harmonic transition-state theory on RPBE//rev-vdW-DF2 predicts that Mo(HBr)(NH2)Br* → Mo(NH2)Br* + HBr* on the Mo/N-terminated β-Mo2N(001) surface (remark: the program warned about an electronic state) has a log10 of the backward rate constant in s⁻¹ (300 °C, per site at unit coverages) of 11.7.

harmonic transition-state theory on RPBE//rev-vdW-DF2 gives the reaction RhO(hfac)* → Rh(hfac)* + O* on Rh(100) (hfac: hexafluoroacetylacetonate) (remark: a bond is so stretched that an adsorbate may be little more than its pieces) a log10 of the backward rate constant in s⁻¹ (300 °C, per site at unit coverages) of 9.3.

harmonic transition-state theory on optB88-vdW//rev-vdW-DF2 predicts that the reaction Ti(cyclo[CCHCHCHCH])Cl3* → TiCl3* + cyclo[CCHCHCHCH]* on Si/Ti-terminated Ti5Si3(0001) (remark: the same calculation in rev-vdW-DF2 missed its lab check on barriers; the program warned about an electronic state) has a log10 of the backward rate constant in s⁻¹ (300 °C, per site at unit coverages) of 5.2.

harmonic transition-state theory on rev-vdW-DF2 predicts that the elementary step MoO2I2* → MoO2I* + I* on C-covered Mo(110) with 8.9 preadsorbed C atoms per nm² (slab cell with a surface area of 1.12 nm²) (remark: this method missed its lab check on clean surfaces' barriers; the surface itself rearranges; the layer rearranges into a higher form than its reference, and a lower one may exist; the layer has a lower arrangement that the search missed; may include a further rebuilding of the surface) has a log10 of the backward rate constant in s⁻¹ (300 °C, per site at unit coverages) of 7.8.